Calculated properties

| formula | system | functional | result |
|---|---|---|---|
| the first transition state in the aqueous cleavage of the B-N bond of B(OH)2-NHBH2 (a cluster model of boron nitride) by HF2⁻ | 3 further explicit waters, etchant at 1 mol/L, associative path; at this point: B-F forms | B3LYP-D4/C-PCM | d(B–N) for the bond to the leaving group 1.487 Å; imag. freq. (abs. value) 218 cm⁻¹; r(B–F, forming) 1.858 Å; angle between the forming bond and the leaving-group bond 101 degrees |
| second transition state in the aqueous cleavage of the B-N bond of B(NH2)(OH)-NHB(NH2)2 (a cluster model of boron nitride) by HF with H3O⁺ | 3 further explicit waters, etchant at 1 mol/L, its parts already together, associative path; at this point: 3 H transfers | B3LYP-D4/C-PCM | d(B–N) for the bond to the leaving group 1.516 Å; imag. freq. (abs. value) 747 cm⁻¹ |
| the transition state of the gas-phase ligand exchange Mo(N(CH3)2)4 + BH3 → MoH(N(CH3)2)3 + BH2N(CH3)2 | singlet path, step 2 of 2 | ωB97X-D3(BJ) | d(B–N) for the bond formed by the reaction 1.40 Å; MBO of the B–N bond that forms in the reaction 1.32 |